First-principles data

Task: estimate the DFT (r2SCAN) result for GaSb (F-43m) with Ge on 6.25% of the Sb sites (1.1×10²¹ cm⁻³) (periodic array of neutral dopants, at the undoped r2SCAN+rVV10 lattice, no spin-orbit coupling) (remark: not checked against measurements).
Answer: band velocity at EF normalised to the undoped value after correction for band folding by the dopant array 1, Bloch character of the unfolded band at the Fermi energy 97 %, Ge character of the band at the Fermi surface 4.7 % and projection of the pristine host band onto the atom the dopant replaces, at the Fermi surface 4.7 %

Task: estimate the LAK on r2SCAN geometries result for AlAs (F-43m) with Zn replacing 1.56% of the Al atoms (3.4×10²⁰ cm⁻³) (periodically repeated neutral dopants, lattice constants fixed at the undoped r2SCAN values, no SOC) (remark: not checked against measurements).
Answer: band velocity at EF normalised to the undoped value after correction for band folding by the dopant array 0.91, Bloch character of the unfolded band at the Fermi energy 78 %, Zn character of the band at the Fermi surface 4.0 % and projection of the pristine host band onto the atom the dopant replaces, at the Fermi surface 0.3 %

Q: What does TASK on r2SCAN+rVV10 geometries give for HfS2 (P-3m1) with Cl on 2.08% of the S sites (6.2×10²⁰ cm⁻³) (bulk layered crystal, periodic array of neutral dopants, at the undoped r2SCAN+rVV10 lattice, no spin-orbit coupling) (remark: not checked against measurements)?
A: The band velocity at EF normalised to the undoped value after correction for band folding by the dopant array is 0.96, the Bloch character of the unfolded band at the Fermi energy is 86 %, the Cl character of the band at the Fermi surface is 0.3 % and the projection of the pristine host band onto the atom the dopant replaces, at the Fermi surface is 0.4 %.

Task: estimate the LAK on r2SCAN geometries result for InSb (F-43m) with Se replacing 3.12% of the Sb atoms (4.5×10²⁰ cm⁻³) (regular array of uncharged dopant atoms, r2SCAN+rVV10-optimized cell of the undoped host, spin-orbit effects omitted) (remark: not checked against measurements).
Answer: band velocity at EF normalised to the undoped value after correction for band folding by the dopant array 1.04, Bloch character of the unfolded band at the Fermi energy 93 %, Se character of the band at the Fermi surface 3.6 % and projection of the pristine host band onto the atom the dopant replaces, at the Fermi surface 1.5 %